{"compound": "C40 vanadium disilicide", "space_group": "#180", "method": "PBEsol+DMFT", "highest long-lived on-site d-electron moment in the paramagnetic (PM) phase [Bohr magnetons]": 0.218, "maximum instantaneous local moment of a d shell [Bohr magnetons]": 1.831, "quasiparticle mass enhancement 1/Z": 1.218}
{"compound": "Y3GeSe2", "space_group": "C2/m", "method": "mBEEF", "DOS near EF (about ±0.4 eV) [states/eV per atom]": 0.298}
{"compound": "cadmium diarsenide (CdAs2)", "space_group": "#33", "method": "DFT-PBEsol", "volume per atom [Å³ per atom]": 27.0}
{"compound": "AgGa2Zn5", "space_group": "I4/mmm", "method": "DFT (LDA)", "remark": "doubtful", "DOS near EF (about ±0.2 eV) [states/eV per atom]": 0.284}
{"compound": "InKO2", "space_group": "#194", "method": "DFT (LDA)", "bulk modulus B0 [GPa]": 107}
{"compound": "Sn2GeSi", "space_group": "#5", "method": "DFT-PBEsol", "volume per atom [Å³ per atom]": 27.4}
{"compound": "Ge2As2Te5", "space_group": "#164", "method": "r2SCAN+rVV10", "volume per atom [Å³ per atom]": 27.4}
{"compound": "Ag3NaSiSe4", "space_group": "#215", "system": "constrained to the NaAg3TiSe4 lattice", "method": "DFT (r2SCAN)", "remark": "without LO-TO splitting", "highest phonon wavenumber at q = 0 (without LO–TO splitting) [1/cm]": 359}
{"compound": "AgPt5", "space_group": "#65", "method": "DFT-PBEsol", "remark": "without LO-TO splitting", "highest phonon wavenumber at q = 0 (without LO–TO splitting) [1/cm]": 202}
{"compound": "Zn2HgCa3Te6", "space_group": "#156", "method": "DFT (r2SCAN)", "direction-averaged hole mass mh (harmonic mean) [m_e]": 0.272}
{"compound": "Zn3CuTe4", "space_group": "#215", "system": "under biaxial strain of +2% in the (110) plane", "method": "DFT-PBEsol", "volume per atom [Å³ per atom]": 27.3}
{"compound": "AlB4N5", "space_group": "#119", "method": "HSE06+BSE", "ground-state direct-exciton binding energy [eV]": 0.381, "n_BSE(589 nm)": 2.147}
{"compound": "AgAlO2", "space_group": "P63/mmc", "method": "SCAN+rVV10", "formation enthalpy [eV per atom]": -2.29}
{"compound": "strontium selenogallate (SrGa2Se4)", "space_group": "#97", "method": "r2SCAN+D4", "mean high-frequency relative permittivity": 5.854, "mean long-wavelength refractive index": 2.420, "birefringence (ne − no)": 0.319}
{"compound": "CsNaH4N2", "space_group": "Pm", "method": "DFT-PBEsol", "volume per atom [Å³ per atom]": 15.8}
{"compound": "NaH2N", "space_group": "#113", "method": "HSE06+D3", "lattice parameter a [Å]": 4.310, "ρ_calc [g/cm3]": 1.694, "average nearest-neighbor distance [Å]": 1.377, "minimum first-shell distance around N [Å]": 1.024, "first-shell N bond distance (max.) [Å]": 1.024, "observed": "NaH2N (orthorhombic, Fddd): density = 1.39 g/cm³"}
{"compound": "YSc3GaN5", "space_group": "R3m", "method": "DFT (r2SCAN)", "frequency of the lowest Γ-point optical mode (negative values denote imaginary frequencies) [1/cm]": 86.51}
{"compound": "Cd3ZnMg2Se3Te3", "space_group": "#8", "method": "DFT-PBEsol", "polycrystalline longitudinal sound velocity [km/s]": 3.586, "transverse wave speed cT in a polycrystalline solid [km/s]": 1.745, "Debye characteristic temperature from elastic data [K]": 189.0}
{"compound": "cubic AlPt3", "system": "under biaxial strain of -3.6% in the (001) plane", "method": "DFT (LDA)", "frequency of the lowest Γ-point optical mode (negative values denote imaginary frequencies) [1/cm]": 100.7}
{"compound": "hexagonal Pd2Ge", "space_group": "#189", "system": "under biaxial strain of +2% in the (0001) plane", "method": "DFT (r2SCAN)", "remark": "without LO-TO splitting", "highest phonon wavenumber at q = 0 (without LO–TO splitting) [1/cm]": 222}
{"compound": "Mg5BaP4", "space_group": "#164", "system": "+0.75% strain applied along the [1-100] axis", "method": "hybrid DFT (HSE06)", "theoretical band gap [eV]": 1.49}
{"compound": "NaKPH", "space_group": "#156", "method": "DFT (r2SCAN)", "volume per atom [Å³ per atom]": 23.1}
{"compound": "MnNa2GeS4", "space_group": "#82", "method": "DFT-PBEsol", "net magnetization [μ_B/atom]": 0.00}
{"compound": "Al5P3Sb2", "space_group": "#119", "method": "PET-OMat-S (machine-learned potential)", "remark": "without LO-TO splitting", "highest phonon wavenumber at q = 0 (without LO–TO splitting) [1/cm]": 413}